Simulation summary

- MgSc2GeN4 [I-42m, #121]: DFT (PBEsol) CBM effective mass 0.40 m_e
- ScAgIn [Amm2, #38]: DFT (PBEsol) average volume per atom 20.2 Å³/atom
- Tl3H2F [I4/mmm, #139]: vdW-DF frequency of the lowest Γ-point optical mode (negative values denote imaginary frequencies) -307.5 cm⁻¹
- Ag4I3Cl [Pm-3m]: DFT-LDA polycrystalline shear modulus in the Voigt-Reuss-Hill approximation 15.20 GPa, E_Hill 41.94 GPa, maximum zone-centre phonon frequency ω_max of the modelled cell 135.0 cm⁻¹, Poisson's ratio (Voigt–Reuss–Hill average) 0.380, polycrystalline longitudinal sound velocity 3.296 km/s, polycrystalline transverse sound velocity 1.452 km/s
- ScMnPb [P6_3/mmc, #194]: DFT (PBEsol) average volume per atom 19.1 Å³/atom
- ordered CdS0.2Se0.2Te0.6 [R3m, #160]: HSE06 hybrid DFT formation energy -0.64 eV atom⁻¹
- Ti4VC4 [I4/m, #87], in the Ti4HfC4 lattice: r2SCAN meta-GGA frequency of the lowest Γ-point optical mode (negative values denote imaginary frequencies) 213.5 cm⁻¹
- Ba2AuO2F [R-3m, #166]: PET-OMAD-S (machine-learned potential) (remark: without LO-TO splitting) top zone-centre optical mode 580 cm⁻¹
- ScZr3C [Pm-3m, #221]: r2SCAN meta-GGA computed band gap E_g 0.00 eV
- Ta3MoSi2 [Fmm2, #42]: MACE-MPA-0 (machine-learned potential) frequency of the lowest Γ-point optical mode (negative values denote imaginary frequencies) 85.62 cm⁻¹
- Ag5Cu4 [I4/mmm, #139]: DFT (PBEsol) (remark: without LO-TO splitting) top zone-centre optical mode 194 cm⁻¹
- Mg2Pd [I4/mmm, #139]: optB86b-vdW electronic DOS in a window of about ±0.2 eV centered on the Fermi energy 0.370 states/eV per atom, average Fermi velocity 8.723 10⁵ m/s